{"formula": "hexagonal TaN", "sg": "P-62m", "case": "substitutional ruthenium on the nitrogen site", "xc": "r²SCAN", "Bader charge of Ru [e]": -1.21, "magnetic moment of Ru [μB]": 0, "relaxation volume [Å³]": 15.1, "shortest Ru-Ta distance [Å]": 2.20, "shortest Ru-N distance [Å]": 2.27}
{"formula": "the reaction Rh(CH2CHCHCH2)(Cp)* → Rh(Cp)* + CH2CHCHCH2* on Rh(100)", "xc": "harmonic transition-state theory on r2SCAN+rVV10//rev-vdW-DF2", "remark": "the same calculation in rev-vdW-DF2 missed its lab check on barriers; it probably has a faster way to split", "log10 of the backward rate constant in s⁻¹ (300 °C, per site at unit coverages)": 4.0, "log10 of the reaction probability per collision from the gas (300 °C)": 0.0}
{"formula": "a shorted capacitor of polar (Pca21) ZrO2 (111) between Ru(0001) electrodes", "case": "6 cation planes thick, hcp Ru strained to fit the film, abrupt single-domain model, polarization counted from cubic fluorite, with 1 O added for each outermost cation at its top interface, polarized toward the top interface", "xc": "LDA on r2SCAN+rVV10 geometries", "remark": "the same calculation in HSE06 missed its lab check", "electron barrier (interface that the polarization points away from) [eV]": 1.35, "electron barrier (interface that the polarization points toward) [eV]": 1.78, "hole barrier (interface that the polarization points away from) [eV]": 2.43, "hole barrier (interface that the polarization points toward) [eV]": 2.00}
{"formula": "an O vacancy with added 2 H near the interface of Al2O3 on GaN(0001)", "case": "1.1 Å into the amorphous Al2O3 from interface 1, the Ga face, (0001), of GaN against Al2O3", "xc": "TASK", "remark": "one site in one model; the passivant doesn't stay bonded at the defect; includes a wider rearrangement of the stack; the same calculation in HSE06 missed its lab check", "transition level above valence band of GaN (+4/+2) [eV]": 0.19}
{"formula": "non-crystalline Ga-Zn oxide of metal composition Ga:Zn = 2:1", "case": "O atom (bonded to 2 Ga and 1 Zn; 3.41 Å from the defect) at interstitial H (charge +1; as a hydroxyl; nearest metals Ga at 2.3 Å, Ga at 2.6 Å, Ga at 2.7 Å, Ga at 3.1 Å and Ga at 3.3 Å)", "xc": "r²SCAN", "remark": "not checked against measurements; a learned potential made the glass; includes a lasting rearrangement of the glass; without the cell's charged background, about 0.2 eV higher per unit of positive charge; with the core hole its sign may differ", "initial-state O 1s binding-energy shift (relative to its element's mean in the defect-free film) [eV]": -0.38, "initial-state O 1s binding-energy shift (relative to the same atom without the defect) [eV]": 0.10}
{"formula": "sapphire (Al2O3)", "case": "tantalum interstitial, at the chemical-potential limit giving the lowest formation energy, Δμ(Ta) = 0 eV (elemental reference)", "xc": "r2SCAN with HSE06 band edges", "remark": "a lower state may be missing; the guest may have taken a host atom's site; an unsure finite-size correction; not checked against measurements", "formation energy with Fermi level at valence band top (charge +5) [eV]": -11.34}
{"formula": "2H-AlN", "case": "yttrium–carbon complex (Y_Al–C_N), lowest-energy configuration for each charge state", "xc": "DD-r2SCAN", "remark": "not checked against measurements", "lowest principal value of the elastic dipole (positive if it expands the crystal) (charge 0) [eV]": 14.0, "middle principal value of the elastic dipole (positive if it expands the crystal) (charge 0) [eV]": 25.8, "highest principal value of the elastic dipole (positive if it expands the crystal) (charge 0) [eV]": 25.8}
{"formula": "H-covered Si(001)-2×1 with unrebonded SB steps", "case": "reaction SnH4(g) + H* → SnH3* + H2(g) (exchange with a surface group; the molecule's Sn atom gives one of its own H atoms to the leaving group, and takes the surface's) at a surface Si atom at a step's edge, 4.73 nm² cell", "xc": "RPBE//r2SCAN+rVV10", "remark": "not checked against measurements", "adsorption energy before reaction (negative if bound) [eV]": 0.18, "reaction energy (from the separated reactants to the separated products) [eV]": 0.09, "reaction energy (from the separated reactants to the adsorbed products, before desorption) [eV]": 0.18, "desorption energy of the gaseous product [eV]": -0.09}
{"formula": "uncovered (111) face of copper", "case": "surface Cu atom (bonded to H and 9 Cu, and to Ge of the adsorbate; 0.1 Å above the adsorbate-free surface's top heavy atom; one of 2 alike) beside the adsorbed product of the step GeH4 → GeH3* + H*, surface coverage 1.14 nm⁻²", "xc": "r2SCAN on r2SCAN+rVV10 geometries", "remark": "the product may have lower forms", "Bader charge of Cu (ground state) [e]": 0.10, "Bader charge of Cu (with the core hole, counting its charge) [e]": 0.61, "range of the initial-state Cu 2p3/2 shifts over the like atoms (highest less lowest) [eV]": 0.23}
{"formula": "the reaction MoBr4* → MoBr3* + Br* on Si-terminated tetragonal MoSi2(112) precovered with 5.6 I per nm²", "case": "1.24 nm² cell", "xc": "RPBE//rev-vdW-DF2", "remark": "the surface itself rearranges; the layer rearranges into a higher form than its reference, and a lower one may exist; the search may have missed a lower arrangement of the layer; the reactant is unbound in this method, so this means little", "activation barrier from the adsorbed reactant [eV]": 0.92}
{"formula": "TaH2(CH3)3···SiH3Cl product complex formed by gas-phase ligand exchange between TaH(CH3)3Cl and SiH4", "case": "multiplicity: singlet", "xc": "PW6B95-D3(BJ)//ωB97X-D3(BJ)", "remark": "not checked against measurements", "enthalpy at 298 K relative to the separated reactants [kJ/mol]": 3.5}
{"formula": "amorphous multicomponent oxide with In, Ga and Zn cations in a mole ratio of 1:3:2", "case": "O atom (bonded to 1 In, 1 Ga and 1 Zn; 2.83 Å from the defect) at an O vacancy with one H 3.8 Å away (charge -1; as H on metal; the missing O was bonded to 3 Ga; the metals nearest to the vacant site are Ga at 1.4 Å, In at 2.1 Å, Zn at 2.4 Å, Ga at 3.3 Å and Ga at 3.4 Å)", "xc": "r²SCAN", "remark": "not checked against measurements; a learned potential made the glass; metals trap two of the electrons, and in HSE06 such forms are almost never as stable as charge +1; without the cell's charged background, about 0.2 eV higher per unit of positive charge; with the core hole its sign may differ", "initial-state O 1s binding-energy shift (relative to its element's mean in the defect-free film) [eV]": -0.37, "initial-state O 1s binding-energy shift (relative to the same atom without the defect) [eV]": -0.20}
{"formula": "amorphous multicomponent oxide with In, Ga and Zn cations in a mole ratio of 1:4:1", "case": "Ga atom (bonded to 5 O at 1.83 to 2.06 Å), melt-quench model no. 7, without defects", "xc": "HSE06 on r2SCAN geometries", "remark": "such values missed their lab check; a learned potential made the glass; the sign means little, as η is near 1", "quadrupole coupling C_Q of ⁷¹Ga [MHz]": 10.7}
{"formula": "SiO2/4H-SiC structure with polar interfaces", "case": "Si atom (bonded to 3 C at 1.86 to 1.88 Å and 1 Si at 2.18 Å; bonded to the added Si; 1.4 Å into the 4H-SiC from the interface at the C face (000-1) of 4H-SiC) at Si on C's site (charge 0; 0.4 Å into the 4H-SiC from the interface at the C face (000-1) of 4H-SiC) in a stack", "xc": "r2SCAN ΔSCF on HSE06 geometries", "remark": "atoms' shifts narrowly missed their lab check; one small model of the interface; the frozen core made Si's shifts 12% too large in test molecules", "core-level Si 2p binding-energy shift (relative to the mean line inside the 4H-SiC without the defect) [eV]": -0.58}
{"formula": "N2H4* → NH2NH* + H* on Ru(10-15) at a DMPD precoverage of 1.2 nm⁻²", "case": "1.69 nm² cell, dmpd: 2,4-dimethylpentadienyl", "xc": "harmonic transition-state theory on r2SCAN+rVV10//rev-vdW-DF2", "remark": "the same calculation in rev-vdW-DF2 missed its lab check on clean surfaces' barriers; any barrier to entering the layer is left out", "log10 of the reaction probability per collision from the gas (300 °C, if the layer doesn't block it)": 0.0}
{"formula": "short-circuited Mo(110)/wurtzite Al0.67Sc0.33N(0001)/Mo(110) capacitor", "case": "8 cation planes thick, ordered alloy with zigzag chains of the rarer cation, bcc Mo strained to fit the film, abrupt single-domain model, with 1/3 N removed for each outermost cation at its top interface, at the top electrode", "xc": "LDA on r2SCAN+rVV10 geometries", "remark": "the same calculation in r2SCAN+rVV10 missed its lab check; includes any change in the interface's bonding", "change in the electron barrier on polarization switching (pointing away from the electrode minus toward it) [eV]": -0.16}
{"formula": "pristine (10-10)-oriented slab of wurtzite-phase ZnO", "case": "surface Zn atom (bonded to 3 O, and to O of the adsorbate; level with the adsorbate-free surface's top heavy atom; one of 4 alike) beside the adsorbed product of the step Ti(OiPr)4 → Ti(OiPr)3* + OiPr*, surface coverage 0.75 nm⁻²", "xc": "r2SCAN ΔSCF on r2SCAN+rVV10 geometries", "remark": "its lab check passed, but had no case like this; its calibration, in a metal, may not carry over; the product may have lower forms", "core-level Zn 2p3/2 binding energy (from the vacuum level of the adsorbate-free surface, calibrated to one measured line) [eV]": 1026.28}
{"formula": "monoclinic HfO2", "sg": "P21/c", "case": "copper–barium complex (Cu_i–Ba_Hf), charge +1, spin 1, about C1 symmetry, nucleus: Ba with 8 O at 2.38 to 3.25 Å, part of the defect, 3.16 Å from the atom with the most spin", "xc": "PBEsol on HSE06 geometries", "quadrupole coupling eQVzz/h of ¹³⁷Ba [MHz]": -122, "net spin on the atom (in its Voronoi cell) [electrons]": 0.028}
{"formula": "non-crystalline In-Zn oxide of metal composition In:Zn = 1:5", "case": "Zn atom (neighbours O at 1.89 and 1.98 Å; H at 1.66 and 1.80 Å; nearest metal Zn at 2.72 Å; 1.66 Å from the defect) at an O vacancy holding two H (charge 0; as two H on metals; the missing O was bonded to 4 Zn; nearest metals Zn at 1.7 Å, Zn at 2.0 Å, Zn at 2.1 Å, Zn at 2.6 Å and In at 3.1 Å)", "xc": "LAK on r2SCAN geometries", "remark": "such values missed their lab check; a learned potential made the glass", "quadrupole coupling C_Q of ⁶⁷Zn [MHz]": -27.3, "field-gradient asymmetry η": 0.89}
{"formula": "amorphous multicomponent oxide with In, Ga and Zn cations in a mole ratio of 5:1:6", "case": "O atom (bonded to 1 In and 2 Zn; 2.44 Å from the defect) at interstitial H (charge +1; as a hydroxyl; nearest metals In at 2.6 Å, In at 2.6 Å, Zn at 2.7 Å, Zn at 2.7 Å and In at 3.0 Å)", "xc": "r²SCAN", "remark": "such values missed their lab check; a learned potential made the glass", "quadrupole coupling C_Q of ¹⁷O [MHz]": -2.49, "field-gradient asymmetry η": 0.77}
{"formula": "monoclinic ZrO2", "sg": "P21/c", "case": "Sc on Zr's site next to Si on Zr's site, charge -1, C1 symmetry, local vibrational mode: the 2nd highest of 3", "xc": "r²SCAN", "share of the mode's kinetic energy (on an O 1.65 Å from the defect's Si)": 0.36, "share of the mode's kinetic energy (on an O 1.66 Å from the defect's Si)": 0.26, "share of the mode's kinetic energy (on an O 1.64 Å from the defect's Si)": 0.22, "share of the mode's kinetic energy (on the defect's Si)": 0.12}
{"formula": "wurtzite GaN", "sg": "P63mc", "case": "As on N's site next to Mn on Ga's site, charge +2, spin 1, about C3v symmetry, nucleus: As with 1 Mn at 2.23 Å and 3 Ga at 2.32 Å, part of the defect, 2.23 Å from the atom with the most spin", "xc": "DD-PBE0 on HSE06 geometries", "remark": "the isotropic part lacks core polarization", "isotropic ⁷⁵As hyperfine coupling a [MHz]": -17.1, "axial ⁷⁵As hyperfine coupling b (A∥ = a + 2b) [MHz]": -23.0}
{"formula": "freestanding HfO2 membrane with (-111) faces and 6 cation layers, derived from the monoclinic P21/c polymorph", "case": "2 H2O on each face, 2 La_Hf + 1 V_O per 44 Å² cell, dopants in the subsurface cation layer", "xc": "LDA on r2SCAN+rVV10 geometries", "remark": "the same calculation in r2SCAN+rVV10 missed its lab check", "segregation energy from the film's middle (negative if favorable) [eV per La]": -0.233}
{"formula": "a single Mo adatom on Al(111) with Pd in a quarter of its top layer", "xc": "r2SCAN+rVV10", "remark": "the adatom is partly embedded, or the surface buckles under it; functionals disagree on its spin; the added element's arrangement is assumed", "distance to the nearest Al atom (at its lowest site) [Å]": 2.54, "height above the clean surface's outermost atom (at its lowest site) [Å]": 1.10, "magnitude of its Hirshfeld spin moment (at its lowest site) [μB]": 1.85}